{"compound": "HfCp2Cl2 adsorbed on Ru(0001), with a quarter layer of O in hcp hollows (2×2)", "system": "intact molecule, surface coverage 0.99 nm^-2", "method": "r2SCAN+rVV10", "energy cost of deforming the surface to its adsorbed geometry [eV]": 0.28, "energy cost of distorting the adsorbate from its free geometry to its adsorbed geometry [eV]": 1.62, "ΔE_int of the deformed adsorbate and slab [eV]": -4.27, "nonlocal dispersion component of E_ads [eV]": -1.10}
{"compound": "In7Pt3", "space_group": "No. 229", "system": "after r2SCAN structural relaxation", "method": "LAK", "specific Sharvin conductance, (001) plane [×10¹⁵ S/m²]": 0.369, "specific Sharvin conductance, (110) plane [×10¹⁵ S/m²]": 0.341, "specific Sharvin conductance, (111) plane [×10¹⁵ S/m²]": 0.346}
{"compound": "gas-phase reaction AlMe3(SMe2) → AlMe3 + Me2S", "method": "a collision-limit estimate on ωB97M-V//PBE0-D3(BJ)", "remark": "not checked against measurements", "maximum possible log10 k∞ at 200 °C, k∞ in s⁻¹": 10.1, "maximum possible log10 k∞ at 300 °C, k∞ in s⁻¹": 11.4, "maximum possible log10 k∞ at 400 °C, k∞ in s⁻¹": 12.3}
{"compound": "single F-for-O substitution in an amorphous oxide with cation composition In:Ga:Zn = 1:3:2", "system": "averaged over sites", "method": "DD-PBE0", "remark": "a learned potential made the glass; not checked against measurements; some of its traps are shallow in r2SCAN, and may ionise in a larger cell", "transition level (-/+) below Ec [eV]": 0.13}